DFT results

Task: estimate the ωB97M-V/SMD//B3LYP-D4 result for the second transition state in the aqueous cleavage of the Sc-O bond of ScF2(H2O)-OSc(OH)2(H2O) (a cluster model of Sc2O3) by H2O2 (keeping its O-O bond) (3 further explicit waters, etchant at 1 mol/L, a path on which the metal first binds the new group; at this point: H transfer).
Answer: Wiberg bond order (WBO) of the scandium–oxygen bond to the leaving group 0.47, IAO partial charge of the central Sc 1.39 e and q_IAO(leaving O) -0.82 e

Task: estimate the ωB97M-V/SMD//B3LYP-D4 result for the first intermediate in the aqueous cleavage of the Sc-O bond of Sc(OH)2(H2O)-OSi(OH)3 (a cluster model of a silicate of Sc) by F⁻ (3 further explicit waters, etchant at 1 mol/L, a path on which the metal first binds the new group; at this point: with the bond whole and a new group other than water on the metal).
Answer: Wiberg bond order (WBO) of the scandium–oxygen bond to the leaving group 0.46, IAO partial charge of the central Sc 1.34 e, q_IAO(leaving O) -1.03 e and Wiberg bond index of the newly formed Sc–F bond 0.58